According to DFT (r2SCAN), trigonal Ti2Os (space group P-3m1) has a formation energy per atom of -0.51 eV atom⁻¹. At the hybrid DFT (HSE06) level, cubic Lu3YO6 (space group Ia-3) shows a calculated min. direct gap of 5.53 eV. According to r²SCAN+rVV10, the (010) surface of GaAlSe3 (space group Cc) has a surface energy of 0.61 J m-2. According to r²SCAN+rVV10, Y2O2(O2) (space group C2/m) has a formation energy per atom of -3.26 eV atom⁻¹. According to DFT (r2SCAN), a (20-1)-oriented monoclinic lutetium oxide surface (space group C2/m) has a VBM depth below vacuum of 6.51 eV. According to DFT (r2SCAN), orthorhombic Ti2GeO6 (space group Pbcn) has a theoretical density of 4.95 g/cc, a formation energy with respect to competing phases of 22 meV per atom and a cohesive energy per atom of 6.17 eV atom⁻¹. According to DFT (r2SCAN), orthorhombic Sc4SbSe2 (space group Cmcm) has a formation energy per atom of -1.37 eV atom⁻¹. According to DFT (r2SCAN), orthorhombic HfAsN (space group Cmcm) has a bulk modulus of 112 GPa. According to r²SCAN+rVV10, La4O4N (space group R-3m) has a theoretical density of 6.86 g/cc, a formation energy with respect to competing phases of 40 meV per atom, a cohesive energy per atom of 6.80 eV atom⁻¹ and a N(EF) of 0.16 per eV per atom. According to r²SCAN+D4, tetragonal Hg(NO3)2 (space group P42/nmc) has a formation energy per atom of -0.32 eV atom⁻¹. At the DFT (r2SCAN) level, tetragonal Pb2HfO4 (space group I4/mmm) shows a V/N of 16.6 Å3/atom. According to RPBE, rhombohedral K4Zr3Se6 (space group R-3m) (compare: mixture) has a GGA-RPBE energy gap of 0.00 eV. At the DFT (r2SCAN) level, monoclinic Nb5C2 (space group C2/c) shows a G-modulus of 76 GPa and a Young's modulus E of 206 GPa. According to r²SCAN+rVV10, rhombohedral Ti2CBi (space group R-3m) has a theoretical density of 8.25 g/cc, a formation energy with respect to competing phases of 64 meV per atom, a cohesive energy per atom of 5.65 eV atom⁻¹ and a N(EF) of 0.71 per eV per atom. At the DFT (PBEsol) level, tetragonal Fe7Rh2Al (space group P4/mmm) shows a formation energy per atom of -0.18 eV atom⁻¹. At the r²SCAN+U level, MnGeTeO6 (space group P312) shows a bulk modulus of 140 GPa. According to DFT (r2SCAN), monoclinic KNa10Al11O22 (space group Cm) has a V/N of 12.5 Å3/atom. At the DFT (r2SCAN) level, a (11-1)-oriented monoclinic ScAl7O12 surface (space group Pc) shows a surface energy of 1.92 J m-2. According to hybrid DFT (HSE06), Cs2Li3WAs3Se (space group Pc) has a calculated E_gap of 1.15 eV. At the band alignment in G0W0 (on r²SCAN's bands) level, a (101)-oriented monoclinic Si2Se3S surface (space group C2) (remark: about 0.7 eV less on a face of like energy) shows an IP (G0W0, most stable surface) of 8.01 eV and a depth of the G0W0 quasiparticle conduction band edge below the vacuum level of 4.02 eV. According to r²SCAN+rVV10, triclinic EuGe15SiTe31 (space group P1) (remark: the magnetic order is undecided) has a maximum local magnetic moment of 6.84 μ_B, a magnetization of 0.05 T and an energy of the lowest non-ferromagnetic order relative to the ferromagnetic state of 0.0 meV per magnetic atom. At the DFT (r2SCAN) level, a (0001)-oriented rhombohedral Ru4Pt3 surface (space group R-3m) shows a surface energy of 1.14 J m-2. At the DFT (r2SCAN) level, rhombohedral Ac3Cu3P4 (space group R-3m) shows a V/N of 22.5 Å3/atom. According to r²SCAN+U, triclinic Ba4Ni3V(P2O7)4 (space group P1) has a G-modulus of 34 GPa and a Young's modulus E of 85 GPa. At the r²SCAN+rVV10 level, L21 Ru2VGe shows a formation energy per atom of -0.43 eV atom⁻¹. According to DFT (r2SCAN), Th2N2Te (space group I4/mmm) has a net magnetic moment μ of 0.00 μB/atom. At the DFT (r2SCAN) level, the (01-111) surface of BaSr4O5 (space group R3m) (remark: about 0.3 eV less on a face of like energy) shows an ionization potential (semilocal DFT) of 3.71 eV and a semi-local DFT electron affinity (EA) of 0.22 eV. According to DFT (r2SCAN), tetragonal Ta4WReB4 (space group P4/m) has a net magnetic moment μ of 0.00 μB/atom. According to DFT (r2SCAN), the (111) surface of Lu2CuAl (space group P4/mmm) has a surface energy of 1.42 J m-2. According to r²SCAN+rVV10, monoclinic AlNbCl8 (space group C2/m) has a G-modulus of 6 GPa and a Young's modulus E of 14 GPa. At the DFT (r2SCAN) level, Li2TiTaAl4 (space group P4/mmm) shows a G-modulus of 70 GPa and a Young's modulus E of 164 GPa. According to DFT (r2SCAN), Sc3ZrC2 (space group R-3m) has a V/N of 17.5 Å3/atom.